{"formula": "Al(C2H5)3 adsorbed on Al/Ni-terminated NiAl(110) precovered with 1.2 acac per nm²", "case": "1.64 nm² cell, acac: acetylacetonate", "xc": "optB88-vdW//rev-vdW-DF2", "remark": "the same calculation in rev-vdW-DF2 missed its lab check on clean surfaces", "adsorption energy ΔE_ads (exothermic negative) [eV]": -1.41}
{"formula": "hydroxylated Al₂O₃(0001) of the α phase, with 15.3 bridging OH groups per nm²", "case": "reaction O-H* + Al(acac)3 → O-Al(acac)2* + Hacac (first ligand exchange), in-plane supercell area of 1.37 nm²", "xc": "transition-state theory on rev-vdW-DF2//r2SCAN+rVV10", "remark": "r2SCAN+rVV10 missed its lab check on barriers; a higher saddle may lie on the way; crowded by its periodic images; other bonds change too; the products lie above the transition state", "log10 k for the surface reaction of the adsorbed reactant (k in s⁻¹, 100 °C)": 1.2, "log10 k for the surface reaction of the adsorbed reactant (k in s⁻¹, 200 °C)": 3.7, "log10 k for the surface reaction of the adsorbed reactant (k in s⁻¹, 300 °C)": 5.3, "log10 k for the surface reaction of the adsorbed reactant (k in s⁻¹, 400 °C)": 6.4}
{"formula": "Ga substituting for W in amorphous Ni₅₅W₄₅", "case": "sample mean, one value per site", "xc": "r2SCAN meta-GGA", "remark": "not checked against measurements; a learned potential made the glass; only 1 site gave a value", "formation energy of the substitutional atom, bulk Ga and W references [eV]": -0.21}
{"formula": "H-occupied O vacancy in amorphous In-Sb oxide with In:Sb = 5:1", "case": "H bound to Sb/In at 1.75/2.23 Å, q = +1, no O closer to H than the one at 2.40 Å", "xc": "r2SCAN meta-GGA", "remark": "a learned potential made the glass; this method's wavenumbers just missed their lab check", "highest harmonic wavenumber of H [cm^-1]": 1766, "net Bader charge of H [e]": -0.39}
{"formula": "bare GaAs(111)B surface in its (2×2) phase", "case": "neutral Se atom on As's site, A = 1.66 nm² per surface cell", "xc": "r2SCAN+rVV10", "remark": "the dopant has lost some of that site's bonds", "mean length of the Se atom's bonds to the host (in an adatom's place) [Å]": 2.40}
{"formula": "Ti₂N", "sg": "P4₂/mnm", "case": "substitutional Ga impurity at the Ti site", "xc": "RPBE on r2SCAN geometries", "remark": "not checked against measurements", "dissolution energy of Ga with elemental bulk Ga and Ti as reference states [eV]": 3.00}
{"formula": "Si₂CN₄", "sg": "Aea2", "case": "substitutional W impurity at the C site", "xc": "r2SCAN with HSE06 band edges", "remark": "spin-orbit coupling matters here, and is left out; less sure for a partly filled d or f shell; an unsure finite-size correction; the carriers may be the host's own; a charge may not be stable; the host's gap may be too narrow", "(3-/2-) triple acceptor level above the valence band [eV]": 5.12, "(3-/2-) triple acceptor level below the conduction band [eV]": 0.65}
{"formula": "α-quartz SiO2", "sg": "P3221", "case": "Al on Si's site next to S on O's site, charge 0, spin 1/2, about C1 symmetry, nucleus: Si with 3 O at 1.59 to 1.60 Å and 1 S at 2.12 Å, 2.12 Å from the atom with the most spin", "xc": "r2SCAN on HSE06 geometries", "net unpaired spin inside the atomic Voronoi polyhedron [electrons]": 0.003}